Simulation summary

We ran r2SCAN on SiC (C2/c, monoclinic) and found that its average distance from the C site to its 4 nearest neighbors is 1.787 Å.
We ran PBEsol on CSnO4 (C2, monoclinic) and found that its average distance from the C site to its 4 nearest neighbors is 1.403 Å.